{"formula": "intermetallic Zr6MoZn", "sg": "I4/mmm", "xc": "r2SCAN", "number of 4d electrons per zirconium atom in filled states": 3.1, "barycentre of the filled part of the Zr 4d band referenced to the Fermi energy [eV]": -1.38, "number of 4d electrons per molybdenum atom in filled states": 5.6, "barycentre of the filled part of the Mo 4d band referenced to the Fermi energy [eV]": -1.45, "number of 3d electrons per zinc atom in filled states": 9.9, "barycentre of the filled part of the Zn 3d band referenced to the Fermi energy [eV]": -7.22}
{"formula": "VCuGe2", "sg": "P4/nmm", "xc": "r2SCAN", "number of 3d electrons per vanadium atom in filled states": 4.1, "barycentre of the filled part of the V 3d band referenced to the Fermi energy [eV]": -1.85, "number of 3d electrons per copper atom in filled states": 9.7, "barycentre of the filled part of the Cu 3d band referenced to the Fermi energy [eV]": -3.74, "number of 4s electrons per germanium atom in filled states": 1.4, "barycentre of the filled part of the Ge 4s band referenced to the Fermi energy [eV]": -9.33}
{"formula": "rubidium lanthanum oxide RbLaO2", "sg": "P6_3/mmc", "xc": "r2SCAN", "La–O nearest-neighbor distance [Å]": 2.46, "Rb–O nearest-neighbor distance [Å]": 2.99}
{"formula": "barium zinc bismuth arsenide Ba2ZnBiAs", "sg": "P2_1/m", "xc": "r2SCAN + SOC", "hole-band spin splitting [meV]": 0.00, "valence-band linear Rashba/Dresselhaus spin-splitting coefficient [eV Å]": 0.00, "spin-splitting energy ΔE (CB) [meV]": 0.00, "linear spin-splitting coefficient of the conduction band [eV Å]": 0.00}
{"formula": "ordered NbW2.5Mo2.5", "sg": "C2/m", "xc": "r2SCAN", "ρλ along the worst axis [×10⁻¹⁶ Ω m²]": 9.85}
{"formula": "rubidium thallium iridium chloride RbTlIrCl6", "sg": "P312", "xc": "r2SCAN+rVV10", "hole effective mass in the ab plane [m0]": 38}
{"formula": "CsAgLaCl5", "sg": "C2/c", "xc": "HSE06", "calculated bandgap [eV]": 4.88}
{"formula": "intermetallic Mn3RuRh12", "sg": "P4/mmm", "xc": "r2SCAN", "formation energy from the elements [eV atom⁻¹]": -0.16}
{"formula": "Sr4HgI8", "sg": "Cm", "xc": "r2SCAN+rVV10", "average volume per atom [Å3/atom]": 47.3}
{"formula": "barium thorium plutonium oxide Ba2ThPuO6", "sg": "C2/m", "xc": "r2SCAN+U", "number of 5p electrons per barium atom in filled states": 5.9, "band center ε_5p − E_VBM of occupied Ba states [eV]": -12.01, "number of 6d electrons per thorium atom in filled states": 1.5, "band center ε_6d − E_VBM of occupied Th states [eV]": -3.40, "number of 5f electrons per thorium atom in filled states": 0.7, "band center ε_5f − E_VBM of occupied Th states [eV]": -2.37}
{"formula": "Sc2Pd3Cu4", "sg": "C2/m", "xc": "r2SCAN", "ρλ along the worst axis [×10⁻¹⁶ Ω m²]": 15.2}
{"formula": "TaNbCrFe", "sg": "F-43m", "xc": "r2SCAN", "400–700 nm absorption cross section per volume of a sphere in water in the small-particle limit [μm²/μm³]": 8.6, "700–1350 nm absorption cross section per volume of a sphere in water in the small-particle limit [μm²/μm³]": 3.1}